Computed values

| compound | case | method | remark | isotropic hyperfine constant a of yttrium-89 [MHz] | ⁸⁹Y uniaxial hyperfine constant (A∥ − a<sub>iso</sub>)/2 [MHz] |
|---|---|---|---|---|---|
| C-type yttrium oxide | Sn-on-Y substitution (Sn<sub>Y</sub>), charge 0, spin 1/2, on the Y site with 6 O at a mean 2.28 Å, about S6 symmetry, nucleus: Y with 6 O at 2.28 to 2.29 Å, 5.3 Å from the atom with the most spin, mean of 6 alike | HSE | this charge is never the stable one; the isotropic part lacks core polarization | -1.78 | -0.05 |
| ferroelectric orthorhombic hafnium oxide | Y-F pair (Y<sub>Hf</sub>–F<sub>O</sub>), charge -1, spin 1/2, on the O site with 3 Hf at a mean 2.10 Å, about C1 symmetry, nucleus: Y with 7 O at 2.14 to 2.91 Å and 1 F at 2.36 Å, part of the defect, 3.88 Å from the atom with the most spin | PBEsol on HSE06 geometries | hardly checked against measurements for such a metal; this charge is never the stable one; the electron may be partly the host's own; the isotropic part lacks core polarization | -0.30 | -0.10 |